| Formula | Space group | Theory | Polycrystalline shear wave velocity [km s⁻¹] | Debye characteristic temperature from elastic data [K] |
|---|---|---|---|---|
| MoW3N8 | P-6m2 | PBEsol | 4.584 | 717.3 |
| tetragonal LuMgTi4Co6 | I4/mmm, tetragonal | PBEsol | 2.685 | 377.4 |
| GeSi6C7 | I-4m2 | PBEsol | 7.029 | 1051 |
| GePb2Si2C4Sn | P1 | PET-OMAD-S (machine-learned potential) | 3.113 | 407.7 |
| Ba2Sr2Ti2Se5S3 | P1 | PBEsol | 1.778 | 195.0 |
| rhombohedral InGa4P3As2 | R3m, rhombohedral | PBEsol | 3.010 | 354.6 |
| monoclinic Hf2SiGe3N8 | C2/m, monoclinic | SevenNet-l3i5 (machine-learned potential) | 3.792 | 562.7 |
| triclinic InCdBiBr5Cl | P1, triclinic | PET-OMAD-S (machine-learned potential) | 1.074 | 110.9 |
| monoclinic CdHg3Te2Se2 | C2, monoclinic | PET-OMat-S (machine-learned potential) | 1.418 | 146.7 |
| TiCuZnSn | Pmmm | HSE06 | 2.901 | 380.0 |
| triclinic Na2LiInBrCl5 | P1, triclinic | PET-MAD-S 1.6 (machine-learned potential) | 1.791 | 200.9 |
| orthorhombic Mg3Hf2ZrIr3Al3 | Imm2, orthorhombic | PBE0 | 2.731 | 357.9 |